Calculated properties

Task: estimate the r2SCAN meta-GGA result for Mg substituting for Zn (site 1 of 2) in Au8AgZn5 (I-4) (1 in 10).
Answer: substitution energy -0.54 eV

Q: What does HSE06 hybrid DFT give for nickel at the vanadium position (Ni_V) in scheelite-type scandium vanadate (I4_1/a, no. 88) (1 in 4) (remark: doubtful: it includes the strain energy of another functional's geometry)?
A: The substitution energy is 9.67 eV.

Q: What does PET-MAD-S 1.6 (machine-learned potential) give for thallium at the tin position (Tl_Sn) in monoclinic La5Sn2O12 (C2/m, no. 12) (1 in 4)?
A: The substitution energy is 5.48 eV.

Q: What does GGA-PBEsol give for ruthenium at the iron position (Ru_Fe) (site 3 of 3) in orthorhombic MnFe3B4 (Pmm2, no. 25) (1 in 12)?
A: The substitution energy is 0.72 eV.

Task: estimate the HSE06 hybrid DFT result for Zn substituting for Ga in TaRuRhGa (I-4m2) (1 in 8).
Answer: substitution energy 0.39 eV

Task: estimate the PET-OMat-S (machine-learned potential) result for Cu substituting for Pt (next to 2 Ga, 8 Pt and 2 Y) in YPt6Ga (P4/mmm) (1 in 24).
Answer: substitution energy 0.30 eV

Task: estimate the r2SCAN+rVV10 result for lead at the indium position (Pb_In) in trigonal Ni3AuInBi (P3m1, no. 156) (1 in 6).
Answer: substitution energy 0.99 eV

Q: What does r2SCAN meta-GGA give for tungsten at the vanadium position (W_V) in tetragonal HfVGa (I4/mmm, no. 139) (1 in 10)?
A: The substitution energy is 0.08 eV.

Task: estimate the r2SCAN+rVV10 result for chlorine at the nitrogen position (Cl_N) in tetragonal CaRhN (P4/mmm, no. 123) (1 in 8).
Answer: substitution energy 0.81 eV

Q: What does MACE-MPA-0 (machine-learned potential) give for Pt substituting for In in zinc-blende InSb (F-43m) (1 in 16)?
A: The substitution energy is -0.01 eV.

Task: estimate the HSE06 hybrid DFT result for selenium at the tellurium position (Se_Te) in monoclinic Ag2SnSTe2 (Cm, no. 8) (1 in 12) (remark: doubtful: it includes the strain energy of another functional's geometry).
Answer: substitution energy -0.21 eV

Task: estimate the GGA-PBEsol result for gallium at the zinc position (Ga_Zn) in tetragonal BeZnTe2 (I-42d, no. 122) (1 in 8).
Answer: substitution energy 1.10 eV

Q: What does r2SCAN+D3(BJ)-ATM give for iodine at the tellurium position (I_Te) (next to 4 Hg) in tetragonal CdHgSeTe (P-4m2, no. 115) (1 in 8)?
A: The substitution energy is 0.03 eV.

Task: estimate the SCAN+rVV10 result for manganese at the titanium position (Mn_Ti) (site 5 of 5) in orthorhombic Ti7VSi8 (Pmmm, no. 47) (1 in 14) (remark: doubtful: it includes the strain energy of another functional's geometry).
Answer: substitution energy 0.70 eV

Q: What does TM give for phosphorus at the sulfur position (P_S) (5-fold site) in orthorhombic LaAuS2 (Pbcm, no. 57) (1 in 16) (remark: doubtful: it includes the strain energy of another functional's geometry)?
A: The substitution energy is 2.54 eV.

Q: What does r2SCAN+D3(BJ)-ATM give for bismuth at the tellurium position (Bi_Te) in orthorhombic Rb2Cu2HfTe4 (C222, no. 21) (1 in 16) (remark: doubtful: it includes the strain energy of another functional's geometry)?
A: The substitution energy is 2.04 eV.

Task: estimate the HSE06 hybrid DFT result for arsenic at the nitrogen position (As_N) in pyrite-type GeN2 (1 in 16) (remark: doubtful: it includes the strain energy of another functional's geometry).
Answer: substitution energy 4.64 eV

Q: What does r2SCAN+SOC give for niobium at the tantalum position (Nb_Ta) (next to 7 Al, 5 Cu, 1 Ta and 3 W) in monoclinic Ta3WCu4Al4 (Cm, no. 8) (1 in 9) (remark: doubtful: it includes the strain energy of another functional's geometry)?
A: The substitution energy is -0.06 eV.

Task: estimate the r2SCAN+rVV10 result for P substituting for Te in Be2SeTe (I-42d) (1 in 16) (remark: doubtful: it includes the strain energy of another functional's geometry).
Answer: substitution energy 1.30 eV

Task: estimate the PET-OMat-S (machine-learned potential) result for Cr substituting for Fe (site 4 of 4) in Fe4Co5Ni7 (P2/m) (1 in 8).
Answer: substitution energy 0.41 eV

Q: What does GGA-PBEsol give for tin at the antimony position (Sn_Sb) in hexagonal Ca6NiSb2 (P-62m, no. 189) (1 in 12)?
A: The substitution energy is 0.96 eV.

Task: estimate the r2SCAN meta-GGA result for phosphorus at the tellurium position (P_Te) in tetragonal ordered HgS0.5Te0.5 (P-4m2, no. 115) (1 in 8).
Answer: substitution energy 1.04 eV

Q: What does PET-OMat-S (machine-learned potential) give for vanadium at the zinc position in monoclinic ordered Hg0.6Zn0.4Te (Cm, no. 8) (1 in 6)?
A: The substitution energy is 1.23 eV.

Task: estimate the r2SCAN meta-GGA result for aluminum at the germanium position (Al_Ge) in tetragonal molybdenum digermanide (1 in 18).
Answer: substitution energy -0.60 eV

Q: What does vdW-DF2 give for titanium at the zirconium position (Ti_Zr) in tetragonal Zr2Pd9Cu (P4/mmm, no. 123) (1 in 4) (remark: doubtful: it includes the strain energy of another functional's geometry)?
A: The substitution energy is 0.88 eV.

Q: What does r2SCAN+D3(BJ)-ATM give for arsenic at the oxygen position (As_O) in rock-salt quicklime (1 in 16)?
A: The substitution energy is 8.35 eV.

Task: estimate the vdW-DF2 result for tantalum at the bismuth position (Ta_Bi) in rhombohedral bismuth telluride (R-3m, no. 166) (1 in 14) (remark: doubtful: it includes the strain energy of another functional's geometry).
Answer: substitution energy 1.15 eV

Task: estimate the DFT-LDA result for silver at the nickel position (Ag_Ni) (next to 6 Al and 7 Ni) in orthorhombic Ni5Al3 (Cmmm, no. 65) (1 in 20) (remark: doubtful: it includes the strain energy of another functional's geometry).
Answer: substitution energy 1.55 eV

Task: estimate the HSE06 hybrid DFT result for platinum at the indium position (Pt_In) (site 1 of 2) in rhombohedral InSnSb (R3m, no. 160) (1 in 8).
Answer: substitution energy -0.45 eV

Task: estimate the HSE06 hybrid DFT result for antimony at the tin position (Sb_Sn) in tetragonal Au2Cu2Sn (P4/mbm, no. 127) (1 in 6).
Answer: substitution energy 0.34 eV

Q: What does r2SCAN meta-GGA give for Zn substituting for In in InGa3N4 (R3m) (1 in 4)?
A: The substitution energy is 0.63 eV.

Task: estimate the PBEsol+D3(BJ) result for Se substituting for O (site 2 of 3) in CaMg3C4O12 (R32) (1 in 24) (remark: doubtful: it includes the strain energy of another functional's geometry).
Answer: substitution energy 5.74 eV